Simulation summary

compound; system; method; remark; mean O-P ICOHP (added O bonded to 1 In and 1 P, with at least one of those over 0.6 Å above it) [eV]; mean O-P bond order ICOBI (added O bonded to 1 In and 1 P, with at least one of those over 0.6 Å above it); mean O-In ICOHP (added O bonded to 1 In and 1 P, with at least one of those over 0.6 Å above it) [eV]; mean O-In bond order ICOBI (added O bonded to 1 In and 1 P, with at least one of those over 0.6 Å above it)
O adsorbed on clean InP(110), coverage 8.2 nm⁻²; 1.47 nm² surface cell; r2SCAN+rVV10; "a rebuilt layer, which a real surface needn't reach; from a provisional projection"; -11.43; 0.96; -3.19; 0.40